Within r2SCAN+U shifted to the HSE06 gap, Sn$_3$MnLi$_2$O$_8$ (space group R$\bar{3}$m) is found to have a calculated energy difference ΔE (absorption onset minus band gap) of 2.43 eV, a lowest photon energy with direct absorption coefficient α$_{dir}$ ≥ 10 μm⁻¹ of 5.17 eV, a direct optical absorption coefficient α at λ = 589 nm of 0.00 per μm and a limiting efficiency of a 0.5-micrometre-thick solar cell based on the direct absorption spectrum of 2.1 %.